Computed values

Task: estimate the r2SCAN meta-GGA result for Nb2CdC (P63/mmc).
Answer: net magnetic moment 0.00 μB/atom